| Formula | Space group | System | Functional | Remark | Result |
|---|---|---|---|---|---|
| Zr₂InAl | P4/mmm | - | TASK | - | DOS near E_F (about ±0.2 eV) 0.574 states/eV per atom; average v_F 4.764 10⁵ m/s |
| Mn₂Ge | P6₃/mmc | arsenic dopant on a germanium site (AsGe), with 8.33% arsenic | DFT (PBEsol) | - | length of lattice vector a 4.105 Å; lattice constant c 4.974 Å; ⟨d_NN⟩ (dopant site, 11-fold coordination) 2.548 Å; change in average atomic volume -0.270 % |
| La2Rh2Au | Cmmm | neutral Au vacancy, 25-atom cell | DFT (r2SCAN) | - | DOS near E_F (about ±0.4 eV) 0.586 states/eV per atom |
| Sc2S2BrI | Pmm2 | sheet, 1 layer | DFT (LDA) | doubtful | ionization potential 6.36 eV |
| In₃GaTeSe₃ | Pmn2₁ | - | GW (G0W0 from r²SCAN) | - | calculated largest energy gap near the Fermi level 1.236 eV; calculated occupied-unoccupied gap 1.236 eV |
| Y₂ZrZn₃ | P3̄m1 | (101̄0) facet, 4.2 Å thin film | AM05 | doubtful: it includes the strain energy of another functional's geometry | surface energy γ 1.62 J/m2 |
| beta-TiCu₄ | - | - | DFT (PBEsol) | - | cell volume per atom 12.2 Å³/atom |
| Hf₂Ti₂SnS₁₀ | - | tellurium dopant on a sulfur site (TeS) (next to 1 Sn and 2 Ti) in a sheet, on 1 of 30 sublattice sites | DFT (r2SCAN) | - | CBM depth below vacuum 5.64 eV |